Simulation summary

Crystal	Space group	Theory	Remark	Result
stannite Ag2CdSnS4	-	r2SCAN+rVV10	-	average Bader volume of Ag 22.3 Å³; average Bader volume of Cd 20.4 Å³; average Bader volume of Sn 18.7 Å³; average Bader volume of S 27.4 Å³
Ba4CaSb3O12	Im-3m	r2SCAN	-	electric field gradient Vzz at Ba 0.75 ×10²¹ V/m²; η of the EFG at Ba 0.00; magnitude of e²qQ/h at the Ba site 4.26 MHz; highest-frequency Ba NQR line 2.13 MHz; electric field gradient Vzz at Ca 0.00 ×10²¹ V/m²; electric field gradient Vzz at Sb -24.8 ×10²¹ V/m²
Rb2PbBr4	Pbam	r2SCAN shifted to the HSE06 gap + spin-orbit coupling	-	refractive index in the long-wavelength limit 1.87; high-frequency dielectric constant 3.51; real part of the complex refractive index at 589 nm 1.95; Δn(λ → ∞) 0.046; optical birefringence at 589 nm 0.058; Abbe number 15
Sc6C2O	C2/m	r2SCAN	-	ωp 2.63 eV; r.m.s. Fermi speed 2.88 ×10⁵ m/s; ρ·λ 21.2 ×10⁻¹⁶ Ω m²; lowest Drude plasma frequency 1.34 eV; ħω_p (max) 3.39 eV; figure of merit ρλ along the optimal transport axis 12.7 ×10⁻¹⁶ Ω m²
Na4FeH6	P4/mnc	r2SCAN	-	mean atomic volume 12 Å^3/atom
V5Fe2	C2/m	r2SCAN	-	electric field gradient Vzz at Fe 2.46 ×10²¹ V/m²; η of the EFG at Fe 0.73
Ac2O2(CN2)	P-3m1	r2SCAN	-	mean atomic volume 18 Å^3/atom
Nb2VIr	P42/mmc	r2SCAN	-	electric field gradient Vzz at Nb 11.6 ×10²¹ V/m²; η of the EFG at Nb 0.21; magnitude of e²qQ/h at the Nb site 89.5 MHz; highest-frequency Nb NQR line 14.9 MHz; electric field gradient Vzz at V -1.13 ×10²¹ V/m²; η of the EFG at V 0.00
Mo2Fe5SiB2	P4/mbm	r2SCAN	-	Mo 4d PDOS at EF (states/eV/Mo atom) 0.89; Fe 3d PDOS at EF (states/eV/Fe atom) 0.73; Si 3p PDOS at EF (states/eV/Si atom) 0.065; B 2p PDOS at EF (states/eV/B atom) 0.077
Sc2Rh3Zn2	C2/m	r2SCAN	-	stiffness coefficient c11 211 GPa; stiffness coefficient c12 99.5 GPa; stiffness coefficient c13 90.6 GPa; stiffness coefficient c22 228 GPa; stiffness coefficient c23 80.0 GPa; stiffness coefficient c33 216 GPa
Ca2LaCu9	R-3m	r2SCAN	-	5d orbital population per La atom (occupied states) 2.6; lanthanum 5d band centre (filled states only, Fermi level at zero) -2.66 eV; 4f orbital population per La atom (occupied states) 0.2; lanthanum 4f band centre (filled states only, Fermi level at zero) -2.39 eV; 3d orbital population per Cu atom (occupied states) 9.8; copper 3d band centre (filled states only, Fermi level at zero) -3.13 eV
Tb2ZrSe5	Pnma	HSE06	4f levels left out	theoretical band gap 1.5 eV
C8H6CrO4	P-1	r2SCAN+rVV10	-	average partial charge on chromium by Bader partitioning 1.24 e; average partial charge on hydrogen by Bader partitioning 0.09 e; average partial charge on carbon by Bader partitioning 0.39 e; average partial charge on oxygen by Bader partitioning -1.22 e
Na2PbMnCl6	R3	r2SCAN+U+rVV10	-	effective mass of electrons 2.90 m₀
CdPb2O2At2	C2/m	r2SCAN+rVV10	-	effective mass of electrons 0.45 m₀
Ag8P	I4/mmm	r2SCAN	-	first-neighbor distance r(Ag–Ag) 2.87 Å; shortest Ag–P distance 2.88 Å
RbRhIO6	P312	HSE06	-	theoretical band gap 1.8 eV
RuBi4Cl2	I4/m	r2SCAN+rVV10	-	shortest Ru–Bi distance 2.77 Å; shortest Bi–Cl distance 2.83 Å
AuInTe2	I-42m	r2SCAN+rVV10	-	effective mass of electrons 0.30 m₀
LiSrAlF6 (lithium strontium hexafluoroaluminate)	P21/c	r2SCAN	-	3p orbital population per Al atom (occupied states) 0.5; occupied Al 3p band centre relative to the VBM -2.83 eV; 2p orbital population per F atom (occupied states) 5.7; occupied F 2p band centre relative to the VBM -1.53 eV
C12H12Cl4CuN2	P-1	r2SCAN+rVV10	-	compression modulus 21 GPa
Sr3Bi4	Cmcm	r2SCAN+rVV10	-	g(EF) 0.27 per eV per atom
Rb2LiAlBi2	Ibam	r2SCAN shifted to the HSE06 gap + spin-orbit coupling	-	refractive index in the long-wavelength limit 3.11; high-frequency dielectric constant 9.69; real part of the complex refractive index at 589 nm 3.52; Δn(λ → ∞) 0.350; optical birefringence at 589 nm 0.421; direct optical absorption onset E_onset at 1 μm⁻¹ 0.66 eV
LuFe2Si2	I4/mmm	r2SCAN	-	average Bader volume of Lu 13.9 Å³; average Bader volume of Fe 13.0 Å³; average Bader volume of Si 17.5 Å³